Computed values

## hexagonal ordered Nb2In0.5Ga0.5B (P-6m2, #187), substitutional Pb on the In site, 1 in 4
r2SCAN+rVV10 results
density of states N(E) averaged over approximately E_F ± 0.4 eV: 0.319 states/eV per atom

## titanium nitride, substitutional Rh on the Ti site, 1 in 16
r²SCAN results
density of states N(E) averaged over approximately E_F ± 0.4 eV: 0.461 states/eV per atom

## red lead (Pb3O4), substitutional Lu on the Pb site (3-fold site), 1 in 12
PBEsol results
substitution energy E_sub: -3.74 eV

## hexagonal FePd3 (P63/mmc, #194), neutral B interstitial, 24-atom cell
PBEsol+DMFT results
maximum long-time d-shell magnetic moment in the paramagnetic phase: 2.977 Bohr magnetons
max. instantaneous d moment: 3.079 Bohr magnetons

## monoclinic FeTeO3F(001) surface (P21/c, #14), 6.2 Å film
HSE12s results
remark: not the ground state
ionisation energy: 6.80 eV

## rhombohedral LiBaSr3Bi3O12 (R-3m, #166)
PBEsol results
average electron effective mass: 0.28 mₑ

## TlCdSbBr6 (P312), (11-20) surface, 3.6 Å film
HSE06 results
nearest-neighbor distance averaged over all atoms: 2.651 angstrom
extent of the slab's atomic coordinates along the surface normal: 3.444 angstrom
shortest interatomic distance: 2.568 angstrom

## triclinic In6CN2 (P-1, #2)
PBEsol results
density of states N(E) averaged over approximately E_F ± 0.4 eV: 0.230 states/eV per atom

## cubic UIr3(111) surface (Pm-3m, #221), 9.2 Å film
r²SCAN results
density of states N(E) averaged over approximately E_F ± 0.2 eV: 1.152 states/eV per atom

## rhombohedral RbNaTlBi(11-20) surface (R3m, #160), 5.3 Å film
PBEsol results
surface energy γ: 0.22 J/m²

## tetragonal TiVC(110) surface (I-42d, #122), 4.8 Å film
PBEsol results
WF: 3.05 eV

## Pd2Cu (I4/mmm), Ag substituting for Cu, 1 in 9
PBEsol results
remark: doubtful
density of states N(E) averaged over approximately E_F ± 0.4 eV: 1.146 states/eV per atom

## rhombohedral LiVSe2 (R3m, #160), substitutional Sn on the vanadium site, 1 in 7
HSE06 results
calculated largest E_g near the Fermi energy: 0.422 eV
calculated energy of the lowest unoccupied state relative to the highest occupied state: 0.422 eV
total spin moment per cell: 11 Bohr magnetons
maximum spin magnetic moment on a single atom: 2.034 Bohr magnetons

## Cd9Se3Te5S (P31m), close pair
SCAN results
remark: doubtful: it includes the strain energy of another functional's geometry
pair interaction energy (negative = attractive): 0.133 eV

## tetragonal Y2Pd4ZnSi3 (P-4m2, #115), neutral Si-site vacancy (5-fold site), 30-atom cell, from the pure elements
PBEsol results
defect formation energy: 1.80 eV

## D022 vanadium trialuminide(100) surface, 5.6 Å film
PET-OMat-S (machine-learned potential) results
surface energy γ: 1.84 J/m²